Calculated properties

AlB₂Ga₂P₅ (Cm), S-on-P substitution (site 5 of 5), 10% S by PBEsol => computed widest gap near the Fermi level 0.583 eV, computed gap between filled and empty levels 0.000 eV
LN-type O₃SnZn by DD-RSH-CAM => computed widest gap near the Fermi level 4.540 eV, computed gap between filled and empty levels 4.540 eV [expt.: band gap 3.4 eV]
ZrFe2Si (Fm-3m), neutral Fe-on-Si antisite, 32-atom cell by B1WC (remark: doubtful: the moment doesn't fit the electron count, so bands are partly filled on this k-mesh) => computed widest gap near the Fermi level 0.683 eV, computed gap between filled and empty levels 0.000 eV, net spin moment of the cell 4.75 μB, largest spin moment on one atom 3.345 μB
Mg3Ga2O6 (R3m), neutral Ga vacancy (5-fold site), 33-atom cell by revPBE0 => computed widest gap near the Fermi level 2.102 eV, computed gap between filled and empty levels 1.071 eV, net spin moment of the cell 3 μB, largest spin moment on one atom 0.678 μB
chalcopyrite AgInTe₂, P-on-In substitution, 1 in 8 by HSE12s => computed widest gap near the Fermi level 0.776 eV, computed gap between filled and empty levels 0.776 eV [expt.: undoped AgInTe2 (chalcopyrite, I-42d): band gap 0.96 eV]
CN₂OSn₂ (Pccn) by PBEsol => computed widest gap near the Fermi level 0.891 eV, computed gap between filled and empty levels 0.891 eV
Ba₂MgO₆Se (Fm-3m), neutral missing O atom, 40-atom cell by r2SCAN => computed widest gap near the Fermi level 1.508 eV, computed gap between filled and empty levels 1.508 eV
CaNiO₈Pt₃ (R-3m) by PBEsol => computed widest gap near the Fermi level 1.197 eV, computed gap between filled and empty levels 1.197 eV
Zr2TiGeO8 (C222), neutral Zr-on-Ti antisite, 48-atom cell by r2SCAN+D3(BJ) => computed widest gap near the Fermi level 3.353 eV, computed gap between filled and empty levels 3.353 eV
Hg4ZnSeTe4 (I-4), Al substituting for Hg, 1 in 12 by HSE06 => computed widest gap near the Fermi level 0.347 eV, computed gap between filled and empty levels 0.000 eV
CaMg₆O₈Zn (P4/mmm), neutral missing Mg atom (site 1 of 3), 32-atom cell by DD-r2SCANH (remark: doubtful: the moment doesn't fit the electron count, so bands are partly filled on this k-mesh) => computed widest gap near the Fermi level 4.431 eV, computed gap between filled and empty levels 0.000 eV, net spin moment of the cell 1.5 μB, largest spin moment on one atom 0.256 μB
ordered Cd₀.₅Zn₀.₅Te (C2), Al-on-Cd substitution (site 2 of 3), 1 in 9 by HSE06 => computed widest gap near the Fermi level 1.587 eV, computed gap between filled and empty levels 0.000 eV
Ga₂O₃ (R3m) by GW (G₀W₀@r2SCAN) => computed widest gap near the Fermi level 3.757 eV, computed gap between filled and empty levels 3.757 eV [expt.: Ga2O3 (monoclinic, C2/m): band gap 4.9 eV]
wolframite-type ScTaO4 (P2/c), Cd substituting for Sc, 1 in 4 by HSE06 (remark: doubtful: the run may have ended in a false, metastable or unconverged electronic or spin state) => computed widest gap near the Fermi level 4.699 eV, computed gap between filled and empty levels 0.000 eV
ordered Si₀.₅Ge₀.₅ (Cmc2₁), Bi-on-Ge substitution (next to 3 Ge and 1 Si), 1 in 18 by OFR2 => computed widest gap near the Fermi level 0.278 eV, computed gap between filled and empty levels 0.000 eV [expt.: Si0.5Ge0.5 (alloy, amorphous): optical gap 1.45 eV (film, hydrogenated a-Si,Ge:H, about 50 at.% Ge, glow discharge, Tauc plot)]
MoO₄Zn (C2/m), neutral interstitial Kr, 24-atom cell by DD-RSH-CAM => computed widest gap near the Fermi level 6.415 eV, computed gap between filled and empty levels 6.415 eV [expt.: undoped MoO4Zn (wolframite, P2/c): band gap 3.22 eV]
Cd6S5Se (Pmmm), As substituting for S (site 3 of 3), 1 in 20 by HSE06 => computed widest gap near the Fermi level 0.455 eV, computed gap between filled and empty levels 0.000 eV
Sn3Pt2S10 (C2/m), As substituting for S (site 1 of 5), 1 in 30 by LDA => computed widest gap near the Fermi level 0.849 eV, computed gap between filled and empty levels 0.000 eV
MgS₃Te₂Zn₄ (R3m), B-on-Zn substitution (site 4 of 4), 6.25% B by PBEsol => computed widest gap near the Fermi level 0.273 eV, computed gap between filled and empty levels 0.000 eV
pyrite-type O₂Sn (Pa-3), Pd-on-Sn substitution, 1 in 8 by HSE12s => computed widest gap near the Fermi level 3.818 eV, computed gap between filled and empty levels 3.818 eV [expt.: undoped O2Sn (rutile, P42/mnm): band gap 3.7 eV (0 K)]
ordered LiCl₀.₅Br₀.₅ (I-42d), I-on-Cl substitution, 1 in 8 by evGW0@r2SCAN => computed widest gap near the Fermi level 7.281 eV, computed gap between filled and empty levels 7.281 eV
CuK₂P (Cmcm), neutral antisite P on the Cu sublattice, 32-atom cell by PBEsol => computed widest gap near the Fermi level 0.774 eV, computed gap between filled and empty levels 0.774 eV
O₄SrW (C2/c) by HSE06 (remark: doubtful: the cell isn't fully relaxed) => computed widest gap near the Fermi level 6.170 eV, computed gap between filled and empty levels 6.170 eV
Ga₆Se₅Te (P3m1) by HSE06+D3(BJ) => computed widest gap near the Fermi level 1.502 eV, computed gap between filled and empty levels 1.502 eV